Within MS2, ordered MoS0.5Se1.5 (P-6m2) ((0001) in-plane biaxial strain of -1.5%) is found to have a hole mass (harmonic mean over directions) of 1.342 m_e.
InGaAl2Se6 (Cm) (+2.4% biaxial strain in the (001) plane, other dimensions held) was studied in GLLB-SC (remark: doubtful), where its hole mass (harmonic mean over directions) equals 0.824 m_e.
Al2InScO6 (R3) was studied in RPBE, where its hole mass (harmonic mean over directions) equals 2.259 m_e.
Within PBEsol, CeHfO4 (C2/c) is found to have a hole mass (harmonic mean over directions) of 1.829 m_e.
SnZrHf2S8 (P-42m) (under 5 GPa) was studied in PBE (remark: doubtful), where its hole mass (harmonic mean over directions) equals 0.719 m_e.
Within PBEsol, wurtzite tin carbide ((0001) in-plane biaxial strain of -0.75%) is found to have a hole mass (harmonic mean over directions) of 0.248 m_e, an energy relative to the unstrained cell of 1.884 meV/atom and a mean in-plane stress, positive in tension of -2.551 GPa.
Within PBE, VTaO5 (P21/m) ((001) in-plane biaxial strain of +2.4%) is found to have a hole mass (harmonic mean over directions) of 2.310 m_e, an energy relative to the unstrained cell of 7.684 meV/atom and a mean in-plane stress, positive in tension of 3.723 GPa.
A two-dimensional crystal of Sn3ZrS8 was studied in PBEsol, where its hole mass (harmonic mean over directions) equals 0.351 m_e.
ordered Ge0.25Sn0.75S1.25Se0.75 (Pm) was studied in LDA (remark: doubtful), where its hole mass (harmonic mean over directions) equals 0.684 m_e.
alpha-gallium phosphate was studied in LDA (remark: doubtful), where its hole mass (harmonic mean over directions) equals 6.792 m_e.
Cs3BrI2 (P4/mmm) ((001) in-plane biaxial strain of +1.5%) was studied in PBEsol, where its hole mass (harmonic mean over directions) equals 1.085 m_e, its energy relative to the unstrained cell equals 1.694 meV/atom and its mean in-plane stress, positive in tension equals 0.430 GPa.
Within PBEsol, Pb2Si3C5 (C2) is found to have a hole mass (harmonic mean over directions) of 0.591 m_e.
Within PBEsol, HgZnS2 (P3m1) (+1% biaxial strain in the (11-20) plane) is found to have a hole mass (harmonic mean over directions) of 0.150 m_e, an energy relative to the unstrained cell of 1.374 meV/atom and a mean in-plane stress, positive in tension of 1.060 GPa.
calcium metaniobate (CaNb2O6) (P42/mnm) ((001) in-plane biaxial strain of -2.4%) was studied in r²SCAN, where its hole mass (harmonic mean over directions) equals 2.212 m_e and its mean in-plane stress, positive in tension equals -8.167 GPa.
Within PBEsol, ordered Sn0.0625Si0.4375Ge0.5 (P-4m2) (remark: doubtful: the gap is so narrow that the bands may be inverted) is found to have a hole mass (harmonic mean over directions) of 0.137 m_e.
Within rSCAN, LaLuAl2O6 (R32) (+2.4% biaxial strain in the (0001) plane, other dimensions held) is found to have a hole mass (harmonic mean over directions) of 0.955 m_e.
GeSb2S4 (R3m) was studied in rVV10 (remark: doubtful: the gap is so narrow that the bands may be inverted), where its hole mass (harmonic mean over directions) equals 0.385 m_e.
Within PBEsol, ordered Ge0.125Si0.875C (P3m1) is found to have a hole mass (harmonic mean over directions) of 0.628 m_e.
ordered ZnS0.625Se0.375 (P3m1) (+2% uniaxial deformation along [1-100]) was studied in r²SCAN, where its hole mass (harmonic mean over directions) equals 0.457 m_e, its energy relative to the unstrained cell equals 2.312 meV/atom and its uniaxial stress, positive in tension equals 1.805 GPa.
Within PBE, CdZn2Te3 (P3m1) (+1% uniaxial strain along [1-100]) is found to have a hole mass (harmonic mean over directions) of 0.169 m_e, an energy relative to the unstrained cell of 0.479 meV/atom and a uniaxial stress, positive in tension of 0.491 GPa.
Within PBE, Al2YLaO6 (Imm2) (remark: doubtful) is found to have a hole mass (harmonic mean over directions) of 1.035 m_e.
ordered Cd0.2Zn0.8S0.8Se0.2 (R3m) (shear strain of +2.25% between the [1-100] and [0001] directions) was studied in PBEsol, where its hole mass (harmonic mean over directions) equals 0.347 m_e.
γ-copper(I) bromide was studied in LDA (remark: doubtful: the gap is so narrow that the bands may be inverted), where its hole mass (harmonic mean over directions) equals 0.275 m_e. In experiments on CuBr (F-43m), the hole mass is 1.4 m_e (from emission band temperature shift, exciton-electron collision emission).
Within PBEsol, WHfO5 (Pmc21) (remark: doubtful) is found to have a hole mass (harmonic mean over directions) of 3.158 m_e.